{"compound": "P-3m1 ZrS2(0001) on I-42d CuGaS2(101)", "method": "r2SCAN+rVV10", "separation work [J m-2]": 0.31, "shortest interatomic distance across the interface [Å]": 2.26, "potential step due to the interface dipole [eV]": 0.19}
{"compound": "interface between Ni(111) and Pd-terminated PdCoO2(0001)", "method": "r2SCAN+rVV10", "ideal work of separation (W_sep) [J m-2]": 4.32, "work of adhesion (capped at twice the metal surface energy) [J m-2]": 4.32, "angle of contact [deg]": 42, "film–substrate separation [Å]": 2.16}
{"compound": "SrMg2Bi2(10-11) deposited on Li3PO4(100)", "method": "r2SCAN+rVV10", "separation work [J m-2]": 0.55, "shortest interatomic distance across the interface [Å]": 2.04, "potential step due to the interface dipole [eV]": 1.00}
{"compound": "BaO(100) deposited on AgGaTe2(103)", "method": "r2SCAN+rVV10", "separation work [J m-2]": 0.47, "shortest interatomic distance across the interface [Å]": 2.11, "potential step due to the interface dipole [eV]": -1.75}
{"compound": "TaB2(10-12) deposited on Pt2Ge(10-11)", "method": "r2SCAN+rVV10", "separation work [J m-2]": 4.17, "shortest interatomic distance across the interface [Å]": 2.05, "contact potential difference [eV]": -1.07}
{"compound": "Pt2Si(101) deposited on Hf2Si(211)", "method": "r2SCAN+rVV10", "separation work [J m-2]": 3.46, "shortest interatomic distance across the interface [Å]": 2.24, "contact potential difference [eV]": 0.93}
{"compound": "BaF2(111) deposited on SrTiO3(110)", "method": "r2SCAN+rVV10", "separation work [J m-2]": 1.13, "shortest interatomic distance across the interface [Å]": 2.05, "potential step due to the interface dipole [eV]": -1.28}
{"compound": "Ni3Sn4(001) deposited on Ni3Se2(10-11)", "method": "r2SCAN+rVV10", "separation work [J m-2]": 1.34, "shortest interatomic distance across the interface [Å]": 2.35, "contact potential difference [eV]": -0.18}